{"formula": "reaction of adsorbed Al(CH3)3 with adsorbed ZrBr4 to adsorbed Al(CH3)3Br and adsorbed ZrBr3 on Al-terminated D0₂₃-ZrAl3(110)", "xc": "harmonic transition-state theory on RPBE//rev-vdW-DF2", "remark": "close to its periodic image, so may depend on the cell's size", "log10 of the forward rate constant in s⁻¹ at 200 °C, per site at unit coverages": -4.5, "log10 of the forward rate constant in s⁻¹ at 300 °C, per site at unit coverages": -1.4, "log10 of the forward rate constant in s⁻¹ at 400 °C, per site at unit coverages": 0.8, "log₁₀(k_−1/s⁻¹), reverse step, per site with θ = 1 for each reacting adsorbate, T = 300 °C": 1.1}
{"formula": "atomic N on the Sc-terminated ScSi(010) surface", "case": "axes c < a < b, 1.7 N atoms/nm², most stable site", "xc": "r2SCAN+rVV10 on rescaled rev-vdW-DF2 geometries", "remark": "the same calculation in rev-vdW-DF2 missed its lab check on pure metals; run without spin, though it may be magnetic", "nitrogen adsorption energy ΔE_ads referenced to NH3(g) − 3/2 H2(g) (negative values are exothermic) [eV]": 0.09}
{"formula": "gas-phase ion-pair formation e⁻ + BF3(thf) → BF3⁻ + THF⁺ + e⁻", "case": "thf: tetrahydrofuran", "xc": "CCSD(T)//ωB97X-D3(BJ)", "remark": "not checked against measurements", "minimum energy thermochemically required for the reaction at 0 K [eV]": 10.78}
{"formula": "pristine p(2×2)-reconstructed Ge(100) with buckled dimers", "case": "C atom (bonded to 3 H and C) of intact adsorbed EtCOOH, adsorbed at an areal density of 0.78/nm²", "xc": "PBEsol ΔSCF on r2SCAN+rVV10 geometries", "EB(C 1s) (adsorbate-free surface E_vac = 0, calibrated to one experimental line) [eV]": 290.12}
{"formula": "clean Rh(111)", "case": "reaction RuO4 → RuO3* + O* (dissociative adsorption), surface supercell of 0.99 nm²", "xc": "r2SCAN+rVV10", "remark": "this method missed its lab check on barriers; a barrierless path may exist; r2SCAN+rVV10's magnetism here may be an artefact", "barrier height referenced to the adsorbed state [eV]": 0.61, "apparent barrier referenced to separated reactants [eV]": -2.91, "reverse activation energy [eV]": 1.04}
{"formula": "hafnium carbide (HfC)", "sg": "Fm-3m, cubic", "case": "Pt impurity, element-rich limits at μi = μi(pure element) or where a vacancy formation energy reaches zero, other compounds neglected", "xc": "optB86b-vdW on r2SCAN geometries", "remark": "not checked against measurements", "equilibrium interstitial diffusion activation energy Q in the Hf-rich limit, measured from its lowest-energy site [eV]": 7.04, "equilibrium interstitial diffusion activation energy Q in the C-rich limit, measured from its lowest-energy site [eV]": 6.61}
{"formula": "Si3H8* → SiH3SiHSiH3* + H* on Cl-precovered, Si-terminated Mo3Si(110) (8.9 Cl/nm²)", "case": "A = 1.35 nm²", "xc": "harmonic transition-state theory on optB88-vdW//rev-vdW-DF2", "remark": "the same calculation in rev-vdW-DF2 missed its lab check on clean surfaces' barriers; the layer rearranges into a higher form than its reference, and a lower one may exist; the saddle has no imaginary mode on a rigid slab; the barrier may be too low, as DFT didn't follow the whole path; the saddle is mainly another motion than the bond's breaking", "log₁₀(k_−1/s⁻¹), reverse step, per site with θ = 1 for each reacting adsorbate, T = 300 °C": -3.6}
{"formula": "Pd2Al3", "sg": "P-3m1, trigonal", "case": "free-standing [0001] NW (diameter 0.82 nm), 17-atom Al10Pd7 repeat unit, axial transport at 300 K", "xc": "RPBE on rescaled r2SCAN geometries", "remark": "not checked against measurements", "ballistic conductance Gb [G₀]": 4.68, "ballistic conductance per unit cross-sectional area [×10¹⁵ S/m²]": 0.673, "specific ballistic conductance (G/A) divided by its bulk value": 1.48, "bulk-normalized conductivity (CRTA, same τ as bulk)": 0.969}
{"formula": "hydroxylated α-cristobalite SiO2(101) (single silanols, 4.9 OH/nm²)", "case": "band of the bend of OH bonded to In and Si (one mode per cell) at the reacting site before the step In-O-H* + HfCl4 → In-O-HfCl3* + HCl (earlier: InMe3 binds at O-H and loses Me as CH4, then H2O replaces the grafted group's Me with OH, releasing CH4 (twice)), simulation cell of 1.6 nm²", "xc": "rev-vdW-DF2", "remark": "such values missed their lab check in r2SCAN+rVV10", "harmonic vibrational wavenumber ν̃ [cm⁻¹]": 1113}
{"formula": "gas-phase abstraction Co(EtCp)2 + CH3 → Co(cyclo[C(CHCH3)CHCHCHCH])(EtCp) + CH4", "xc": "transition-state theory with Eckart tunneling on ωB97M-V//ωB97X-D3(BJ)", "remark": "not checked against measurements", "log10 P_rxn (per collision, T = 100 °C, high-pressure limit)": -7.7, "log10 P_rxn (per collision, T = 200 °C, high-pressure limit)": -7.0, "log10 P_rxn (per collision, T = 300 °C, high-pressure limit)": -6.5, "log10 P_rxn (per collision, T = 400 °C, high-pressure limit)": -6.1}
{"formula": "wurtzite AlN", "sg": "P63mc", "case": "S on N's site next to a vacancy of Al, net spin 3 μB at charge +1 and 2 μB at charge 0", "xc": "hybrid DFT (HSE06)", "remark": "the spin is unsure; such values missed their lab check", "free-to-bound emission linewidth at 0 K (hole capture in charge state 0) [eV]": 0.56}
{"formula": "the product complex of the gas-phase protolysis HfH(CH3O)3 + H2 → HfH2(CH3O)2 + CH3OH", "case": "singlet", "xc": "ωB97M-V//ωB97X-D3(BJ)", "remark": "not checked against measurements", "H_rel (298 K, separated reactants as zero) [kJ mol⁻¹]": 104.2}
{"formula": "a Ga vacancy near the interface of SiO2 on the polar faces of GaN", "case": "3.9 Å into the GaN from interface 2, the N face, (000-1), of GaN against SiO2, at a site bonded to 4 N", "xc": "hybrid DFT (HSE06)", "remark": "one site in one model", "net spin magnetic moment in charge state -2 [μ_B]": 1, "d_min(N–N) across the vacancy, q = -2 [Å]": 3.44, "largest Hirshfeld atomic magnetic moment, on N, in charge state -2 [μ_B]": 0.76}
{"formula": "amorphous In-Ga-Zn oxide (In:Ga:Zn = 3:2:1)", "case": "O atom (bonded to 2 In and 1 Ga; 2.43 Å from the defect) at an O vacancy holding two H (charge 0; as two H on metals; the missing O was bonded to 3 In and 1 Ga; nearest metals In at 2.1 Å, Ga at 2.2 Å, In at 2.4 Å, In at 2.4 Å and Ga at 3.7 Å)", "xc": "HSE06 on r2SCAN geometries", "remark": "such values missed their lab check; a learned potential made the glass", "electric quadrupole coupling constant C_Q of the O-17 nucleus [MHz]": 5.15}
{"formula": "hafnium silicate (HfSiO4)", "sg": "I41/amd, tetragonal", "case": "P-Y pair (PSi–YHf), ground-state structure at each charge state q", "xc": "DD-r2SCAN", "remark": "the supercell may bias an open shell's anisotropy; not checked against measurements", "change in formation energy per unit tensile biaxial strain in the (001) plane for charge state +1 with the Fermi level at the valence band maximum [meV/%]": -243, "minimum ∂E_form/∂ε over orientations, uniaxial tension along [100] with lateral relaxation, charge state +1, Fermi level at Ev [meV/%]": -146, "maximum strain derivative of the defect formation energy over orientations, uniaxial tension along [100], charge state +1, Fermi level at the VBM [meV/%]": -85}
{"formula": "amorphous InGaZnO_x (In/Ga/Zn molar ratio 1/2/1)", "case": "Ga atom (bonded to 5 O at 1.86 to 2.03 Å), no defects, quench #7", "xc": "r2SCAN with semicore states", "remark": "such values missed their lab check; a learned potential made the glass", "⁷¹Ga quadrupole coupling C_Q (eQV_zz/h) [MHz]": -16.3}
{"formula": "amorphous InGaZnO_x (In/Ga/Zn molar ratio 1/3/6)", "case": "O atom (bonded to 1 In, 1 Ga and 1 Zn; 3.90 Å from the defect) at interstitial H (charge +1; as a hydroxyl; nearest metals Zn at 2.2 Å, Zn at 2.4 Å, Ga at 2.4 Å, In at 2.7 Å and Zn at 2.8 Å)", "xc": "LAK on r2SCAN geometries", "remark": "such values missed their lab check; a learned potential made the glass", "electric quadrupole coupling constant C_Q of the O-17 nucleus [MHz]": -4.12}
{"formula": "InAl3As4", "sg": "P-43m, cubic", "case": "interstitial Cu atom (Cu_{i}), ordered phase of the alloy", "xc": "r2SCAN with HSE06 band edges", "remark": "a lower state may be missing; less sure for a partly filled d or f shell; a charge may not be stable", "E(+/0) - E_VBM [eV]": 1.96, "E_CBM - E(+/0) [eV]": 0.19, "E(0/-) - E_VBM [eV]": 2.00, "E_CBM - E(0/-) [eV]": 0.15}
{"formula": "palladium silicide (Pd2Si)", "sg": "P-62m, hexagonal", "case": "interstitial B diffusion, fastest diffusion direction, nearly isotropic, p(B2H6) = p(H2) = 1 bar, assuming a dilute solution and no compound formation", "xc": "r2SCAN+rVV10 + harmonic transition-state theory on rescaled r2SCAN geometries and vibrations", "remark": "not checked against measurements; beyond the dilute limit, so only a formal value", "common logarithm of the permeability coefficient in atoms per metre per second at 400 °C": 11.5, "common logarithm of the permeability coefficient in atoms per metre per second at 800 °C": 17.7}
{"formula": "a free-standing (001) film of 6 cation layers cut from polar orthorhombic (Pca21) Hf0.5Zr0.5O2", "case": "polar axis c, Hf and Zr in alternate planes, 1×2 cell, with 2 × (OH⁻ added on the positive face and H⁺ added on the negative face), doped with 1 La for Hf and 1 F for O per 53 Å² cell, dopants in the outermost cation layer at the polarization's positive face", "xc": "r2SCAN on r2SCAN+rVV10 geometries", "remark": "not checked against measurements; sensitive to the arrangement of H", "dopant-induced shift in the vacuum-level step ΔE_vac (P+ surface minus P− surface) [eV]": 0.12}
{"formula": "diffusion of the pair of substitutional P and a vacancy on Al sites along the Σ3 (112)[1-10] symmetric tilt grain boundary in CsCl-type RhAl", "xc": "DFT (r2SCAN)", "remark": "not checked against measurements", "migration energy along [1-10] [eV]": 2.29, "migration energy along [11-1] [eV]": 2.57, "migration barrier along the easiest direction, referenced to bulk [eV]": -0.14, "migration barrier in the easiest direction minus the bulk's, plus the segregation energy [eV]": -0.62}
{"formula": "F diffusion along the Σ5 (001) twist grain boundary in bcc W", "xc": "DFT (PBEsol)", "remark": "the same calculation in r2SCAN missed its lab check", "Q ∥ [310] (incl. any defect formation) [eV]": 0.81, "Q ∥ [-130] (incl. any defect formation) [eV]": 0.81, "activation energy in the easiest direction minus the bulk value [eV]": -0.23, "minimum Qgb plus segregation energy, relative to lattice diffusion [eV]": -3.15}
{"formula": "fluorinated wurtzite ZnO(10-10) with 11.9 F per nm²", "case": "surface Zn atom (bonded to 2 F and O, and to Cl of the adsorbate; 1.2 Å below the adsorbate-free surface's top heavy atom) beside reacted SiMe3Cl (split into C3H9Si (on F) and Cl (on Zn)), adsorbed at an areal density of 0.75/nm²", "xc": "r2SCAN ΔSCF on r2SCAN+rVV10 geometries", "remark": "its lab check passed, but had no case like this; the surface is metastable, as it has a lower form; other products may be lower", "Zn 2p3/2 core-level shift with respect to the substrate line [eV]": 0.79, "initial-state Zn 2p3/2 chemical shift referenced to the substrate signal [eV]": 0.08, "relaxation contribution to the Zn 2p3/2 chemical shift with respect to the substrate peak [eV]": 0.71}
{"formula": "A-lanthanum oxide", "case": "Sc-for-La substitution (ScLa), charge +1, spin 1/2, about Cs symmetry, nucleus: O with 4 La at 2.38 to 2.46 Å, 3.0 Å from the atom with the most spin, mean of 2 alike", "xc": "r2SCAN on HSE06 geometries", "¹⁷O NQCC [MHz]": -0.82, "integrated spin magnetization in the atom's Voronoi volume [electrons]": 0.030}